Computed values

| crystal | case | functional | remark | result |
|---|---|---|---|---|
| hydroxylated m-ZrO2(001) (7.5 bridging OH nm⁻²) | reaction O-TiCl3* + H2O → O-TiCl2(OH)* + HCl (co-reactant's ligand exchange; following O-H* + TiCl4 → O-TiCl3* + HCl; the grafted Ti is bonded to two O and one OH of the surface), 1.07 nm² supercell | rev-vdW-DF2//r²SCAN+rVV10 | r2SCAN+rVV10 missed its lab check on barriers; a lower path may exist; the barrier may be largely the molecule's release from another site | activation barrier (from the adsorbed state) 1.59 eV; transition-state energy (relative to the separated reactants) 0.45 eV; reverse barrier (from an intermediate) 0.72 eV |
| α-quartz SiO2(0001) with 9.7 OH per nm², all in geminal Si(OH)2 pairs | etch step (*O)2SiF(OH) + HF(g) + NH3(g) → (*O)SiF2(OH) + *OH + NH3(g) (HF breaking the Si-O back bond, with NH3 as the proton's relay), 1.44 nm² surface cell | rev-vdW-DF2//r²SCAN+rVV10 | r2SCAN+rVV10 missed its lab check on barriers | activation barrier (from the adsorbed state) 1.32 eV; transition-state energy (relative to the separated reactants) -0.05 eV; reverse barrier (from an intermediate) 0.55 eV; overall barrier (largest rise from any state to a later one, desorption included) 1.32 eV |
| 3C-SiC(001)-2×1:H | reaction NH2(g) + H* → NH3(g) (abstraction by a radical) at a surface Si atom, 1.52 nm² surface cell | HSE06-D3(BJ)//r²SCAN+rVV10 | r2SCAN+rVV10 missed its lab check on barriers; a higher saddle may lie on the way; an electron probably moves on adsorption; its electronic state is in doubt; other bonds change too; the surface has already gained unpaired spins | activation barrier (from the adsorbed state) 1.87 eV |
| zinc-blende ZnS(110), with one H2S for each top Zn, a third of them split into SH and H | etch step *Zn + *SH + HCl(g) → *Zn-Cl + H2S(g) (HCl turning SH into H2S), 1.22 nm² cell | ωB97M-V//r²SCAN+rVV10 | not checked against measurements; the reference surface relaxed to a lower form | activation barrier (from the adsorbed state) 0.48 eV; transition-state energy (relative to the separated reactants) 0.14 eV; reverse barrier (from the adsorbed products) 0.05 eV |
| otherwise clean GaP(110) | reaction PH3(g) + Cl* → PH2* + HCl(g) (exchange with a surface group; the molecule's H atom bonds to the surface group's Cl atom, and the rest of the molecule stays on the surface) at a surface Ga atom, a neighbouring P bears H, 1.25 nm² cell | r²SCAN+rVV10 | not checked against measurements; the barrier may be largely the molecule's release from another site; the saddle may be that of another motion | activation barrier (from the adsorbed state) 1.74 eV; transition-state energy (relative to the separated reactants) 0.58 eV; reverse barrier (from the adsorbed products) 0.04 eV; overall barrier (largest rise from any state to a later one, desorption included) 2.15 eV |
| Ge(001)-(2×1):Cl | reaction P(SiH3)3(g) + Cl* → P(SiH3)2* + SiH3Cl(g) (exchange with a surface group; the two bonds swap partners) at a surface Sn atom next to Ge, 2.56 nm² surface cell | rev-vdW-DF2//r²SCAN+rVV10 | not checked against measurements | activation barrier (from the adsorbed state) 0.75 eV; transition-state energy (relative to the separated reactants) 0.20 eV; reverse barrier (from the adsorbed products) 0.67 eV; overall barrier (largest rise from any state to a later one, desorption included) 0.75 eV |
| bare (110) face of rutile TiO2 | reaction MeOH → OMe* + H* (dissociative adsorption), 1.15 nm² surface cell | ωB97M-V//r²SCAN+rVV10 | r2SCAN+rVV10 missed its lab check on barriers; sensitive to the slab's thickness | activation barrier (from the adsorbed state) 0.30 eV; transition-state energy (relative to the separated reactants) -1.07 eV; reverse barrier 0.53 eV |
| H/Ge(110) at a coverage of one H on every top-layer Ge atom | etch step (*Ge)(*GeH)2GeBr + HBr(g) → (*GeH)2GeBr2 + *GeH (HBr breaking the Ge-Ge back bond), 1.36 nm² surface cell | RPBE//r²SCAN+rVV10 | r2SCAN+rVV10 missed its lab check on barriers | activation barrier (from the adsorbed state) 2.00 eV; transition-state energy (relative to the separated reactants) 1.98 eV; reverse barrier 1.91 eV |
| otherwise clean GaSb(110) | reaction Al(CH3)2* → AlCH3* + CH3* (decomposition of an adsorbed fragment; the group's CH3 moves to a surface Ga atom that is bonded to its site, and its Al atom bonds to a surface Ga atom that is bonded to its site) at two bonded surface atoms (Ga-CH3 and Sb-Al(CH3)2), 1.58 nm² cell | rev-vdW-DF2//r²SCAN+rVV10 | r2SCAN+rVV10 missed its lab check on barriers; the surface rearranged as it relaxed | activation barrier (from the start of the path) 0.64 eV; reverse barrier 0.11 eV |
| InAs (110) surface, otherwise clean | reaction H* + H* → H2(g) (recombinative desorption) at two bonded surface atoms (In-H and As-H), 1.57 nm² surface cell | ωB97M-V//r²SCAN+rVV10 | r2SCAN+rVV10 missed its lab check on barriers | activation barrier 1.66 eV; reverse barrier (from the adsorbed products) 1.73 eV |
| bare wurtzite ZnO(10-10) | reaction ZrCl4 → ZrCl3* + Cl* (dissociative adsorption), 1.34 nm² supercell | RPBE//r²SCAN+rVV10 | r2SCAN+rVV10 missed its lab check on barriers | activation barrier (from the adsorbed state) 0.28 eV; transition-state energy (relative to the separated reactants) -1.72 eV; reverse barrier 0.13 eV |
| otherwise H-covered InN(0001)-(2×2) N-adatom surface | reaction CH3* + H* → CH4(g) (recombinative desorption) at an adatom and the nearest rest atom (N-CH3 and In-H), 1.30 nm² surface cell | HSE06-D3(BJ)//r²SCAN+rVV10 | r2SCAN+rVV10 missed its lab check on barriers; a lower path may exist | activation barrier 4.28 eV; reverse barrier (from the adsorbed products) 2.83 eV |
| amorphous SrTiO3 | reaction Ti-O + H2 → Ti-H + H-O of one molecule with one Ti-O bond, at one 1.84 Å bond picked for a low product, with the attacked Ti bonded to 5 O, and the leaving O to 1 Ti and 4 Sr at angles of 89°, 95°, 105° and 159° to the bond | PBE0-D3(BJ) on r²SCAN+rVV10 geometries | barely checked against measurements; a learned potential made the glass; other bonds change too; probably about 0.2 eV too low, to judge by coupled cluster on molecules; the search is unsure in glasses with a metal; reducing the cations instead may be far more favourable; includes the molecule's move from another atom, where it may react more easily; the attacked bond doesn't fully break | activation barrier (from the molecule's lowest state beside the bond) 0.90 eV |
| bare Pt(111) | reaction WCl5 → WCl4* + Cl* (dissociative adsorption), 1.07 nm² cell | rev-vdW-DF2//r²SCAN+rVV10 | r2SCAN+rVV10 missed its lab check on barriers; its electronic state is in doubt | activation barrier (from the adsorbed state) 0.09 eV; transition-state energy (relative to the separated reactants) -2.24 eV; reverse barrier (largest rise from a minimum to a saddle) 0.64 eV |
| amorphous-phase GeSe2 | reaction Ge-Se + H2S → Ge-SH + H-Se of one molecule with one Ge-Se bond, via the lowest-energy TS located among the bonds studied | r²SCAN+rVV10 | barely checked against measurements; a learned potential made the glass; probably about 0.2 eV too low, to judge by coupled cluster on molecules; the attacked bond doesn't fully break | activation barrier (from the molecule's lowest state beside the bond) 0.52 eV |
| otherwise Cl-covered Si(001)-2×1 | reaction F* + H* → HF(g) (recombinative desorption) at the two atoms of one dimer (Ge-F and Ge-H), 2.36 nm² cell | r²SCAN+rVV10 | this method missed its lab check on barriers | activation barrier 1.75 eV; reverse barrier (from the adsorbed products) 0.35 eV |
| a-Al2O3 with 7.2 F/nm² | ligand transfer F* + CCl4 → Cl* + CFCl3, which hands Cl to a top Al atom (originally bonded to 2 O and 2 F), 1.11 nm² surface cell | r²SCAN+rVV10 | this method missed its lab check on barriers; a higher saddle may lie on the way; a lower path may exist; one patch of a glass that a learned potential made; the saddle may be that of another motion; the surface is metastable, as it has a lower form | activation barrier (from the adsorbed state) 1.25 eV; transition-state energy (relative to the separated reactants) 0.65 eV; reverse barrier (from the adsorbed products) 1.13 eV; overall barrier (largest rise from any state to a later one, desorption included) 1.25 eV |
| Re(0001) clean surface | reaction H2O → OH* + H* (dissociative adsorption), 1.05 nm² surface cell | RPBE//r²SCAN+rVV10 | r2SCAN+rVV10 missed its lab check on barriers | activation barrier (from the adsorbed state) 0.79 eV; transition-state energy (relative to the separated reactants) 0.62 eV; reverse barrier 1.35 eV |
| unpassivated GaAs(110) surface | etch step COF2(g) → COF (on 1 As) + F (on 1 Ga) (COF2 breaking its C-F bond), 1.35 nm² surface cell | RPBE//r²SCAN+rVV10 | not checked against measurements; the path starts from an adduct; the saddle covers only a later part of the step | activation barrier (from the adsorbed state) 0.32 eV; transition-state energy (relative to the separated reactants) 0.46 eV; overall barrier (largest rise from any state to a later one) 0.46 eV |
| amorphous ZrF4 model | ligand transfer F* + Si(CH3)4 → CH3* + SiF(CH3)3, which hands CH3 to a top Zr atom (originally bonded to 6 F), 1.39 nm² surface cell | HSE06-D3(BJ)//r²SCAN+rVV10 | r2SCAN+rVV10 missed its lab check on barriers; one site of one small amorphous model | activation barrier (from the adsorbed state) 1.72 eV; transition-state energy (relative to the separated reactants) 1.18 eV; reverse barrier (from the adsorbed products) 1.31 eV; overall barrier (largest rise from any state to a later one, desorption included) 1.72 eV |
| NH2/NH-terminated β-Si3N4(0001) (6.0 and 6.0 nm⁻², respectively) | reaction N-SiH2(NEt2)* + NH2 → N-SiH2(NEtCHMe)* + NH3 (hydrogen abstraction by a radical; following N-H* + SiH2(NEt2)2 → N-SiH2(NEt2)* + HNEt2; the grafted Si is bonded to one NH of the surface), 1.50 nm² supercell | RPBE//r²SCAN+rVV10 | not checked against measurements | activation barrier (from the adsorbed state) 0.01 eV; transition-state energy (relative to the separated reactants) -0.05 eV; reverse barrier (from the adsorbed products) 0.87 eV; overall barrier (largest rise from any state to a later one, desorption included) 0.03 eV |
| AlAs (110) surface, otherwise clean | reaction AsH2C(CH3)3(g) + CH3* → AsHC(CH3)3* + CH4(g) (exchange with a surface group; the molecule's H atom bonds to the surface group's C atom, and the rest of the molecule stays on the surface) at a surface Al atom, H adsorbed on a neighbouring As atom, 1.36 nm² slab cell | ωB97M-V//r²SCAN+rVV10 | not checked against measurements | activation barrier (from the adsorbed state) 1.37 eV; transition-state energy (relative to the separated reactants) 0.04 eV; reverse barrier (from the adsorbed products) 1.07 eV |
| CH3-Si(111) (every atop Si site bearing one CH3) | etch step (*Si)3Si(CH3) + HF(g) + HF(g) → (*Si)3SiF + CH4(g) + HF(g) (HF replacing CH3, with a second HF as the proton's relay), 1.15 nm² surface cell | r²SCAN+rVV10 | this method missed its lab check on barriers; a lower path may exist | activation barrier (from the adsorbed state) 2.01 eV; transition-state energy (relative to the separated reactants) 1.47 eV; reverse barrier (from the adsorbed products) 3.38 eV |
| OH-terminated β-Ga2O3(010) with 5.8 terminal OH/nm² plus 5.8 bridging OH/nm² | reaction O-GaMe2* + H2O2 → O-GaMe(OMe)* + H2O (oxidant's insertion; following O-H* + GaMe3 → O-GaMe2* + CH4; the grafted Ga is bonded to one O and one OH of the surface), 1.37 nm² surface cell | rev-vdW-DF2//r²SCAN+rVV10 | not checked against measurements | activation barrier (from the adsorbed state) 0.83 eV; transition-state energy (relative to the separated reactants) -0.04 eV; reverse barrier (from the adsorbed products) 4.45 eV |